Relaxed structures from a DFT study of the aqueous cleavage of the Si-O bond of Si(OH)3-OAs(OH)2 (a cluster model of arsenic-doped oxide) by F⁻ with NH4⁺; 3 further explicit waters, its parts already together

They can include metastable forms and fragments. Learned potentials proposed many of the starting structures.

The reactants' complex (1 As, 1 F, 15 H, 1 N, 9 O and 1 Si atoms, singlet), relaxed in B3LYP-D4 in a continuum of water:
28
pbc="F F F"
O 2.923 0.099 -1.654
As 3.328 0.286 0.128
O 2.578 1.879 0.457
O 1.929 -0.789 0.524
Si 0.848 -1.118 1.703
O -0.214 0.112 1.859
O 1.548 -1.305 3.173
O 0.094 -2.517 1.325
F -0.022 1.99 0.123
N 0.1 0.262 -1.964
O -2.809 -0.331 0.722
O -1.392 -1.973 -0.898
O -2.599 2.19 -0.433
H 3.626 0.492 -2.199
H 1.6 1.941 0.263
H -0.14 0.88 1.216
H 2.111 -2.079 3.323
H -0.44 -2.492 0.492
H 1.122 0.093 -2.041
H -0.265 0.614 -2.853
H -0.033 0.976 -1.21
H -0.399 -0.611 -1.702
H -2.865 0.555 0.291
H -2.016 -0.247 1.292
H -1.902 -2.618 -1.411
H -2.053 -1.419 -0.402
H -1.638 2.232 -0.199
H -3.02 2.9 0.076

The products' complex (1 As, 1 F, 15 H, 1 N, 9 O and 1 Si atoms, singlet), relaxed in B3LYP-D4 in a continuum of water:
28
pbc="F F F"
O -2.205 1.312 -0.079
As -2.832 -0.059 -1.187
O -2.476 -1.462 0.012
O -1.405 -0.241 -2.114
Si 1.045 -2.152 -0.313
O -0.049 -1.891 0.868
O 2.401 -1.298 -0.051
O 0.397 -1.992 -1.779
F 1.554 -3.68 -0.183
N 0.147 1.663 1.413
O 0.529 -0.557 3.17
O 0.363 1.676 -2.536
O 2.149 1.311 -0.586
H -2.961 1.735 0.362
H -3.231 -1.588 0.612
H -1.005 -1.738 0.594
H 2.371 -0.323 -0.251
H -0.359 -1.301 -1.904
H 0.116 2.586 1.854
H 0.258 0.928 2.144
H -0.739 1.502 0.876
H 0.952 1.618 0.754
H 0.308 -1.141 2.405
H -0.163 -0.725 3.827
H -0.339 0.974 -2.382
H 0.691 1.516 -3.433
H 1.553 1.465 -1.374
H 2.932 1.865 -0.719

An intermediate (1 As, 1 F, 15 H, 1 N, 9 O and 1 Si atoms, singlet), relaxed in B3LYP-D4 in a continuum of water:
28
pbc="F F F"
O 2.156 -1.196 -0.407
As 0.933 -2.129 0.582
O 0.239 -3.178 -0.728
O -0.341 -0.871 0.633
Si -1.945 -0.621 -0.039
O -1.778 1.033 0.276
O -2.687 -1.636 1.073
O -1.441 -1.229 -1.547
F -3.514 -0.322 -0.718
N 2.298 1.339 0.924
O 0.854 0.058 -2.473
O 0.296 0.62 2.84
O 0.343 2.303 -0.871
H 1.736 -0.771 -1.204
H -0.373 -2.627 -1.272
H -2.581 1.532 0.064
H -2.058 -2.018 1.702
H -2.151 -1.269 -2.205
H 1.742 1.18 1.789
H 1.712 1.894 0.265
H 3.176 1.822 1.133
H 2.473 0.412 0.483
H 0.014 -0.411 -2.268
H 0.735 0.934 -2.043
H 0.56 -0.014 3.523
H -0.028 0.062 2.088
H 0.089 3.193 -1.158
H -0.46 1.911 -0.44
